{"formula": "MoReS2Te2", "sg": "#8", "case": "isolated sheet, 1L", "xc": "PBE+D3(BJ)", "formation energy [eV per atom]": -0.3}
{"formula": "beta-Si3N4", "case": "(0001) facet, 5.8 Å slab", "xc": "PBE0@PBE", "ionization potential [eV]": 7.5}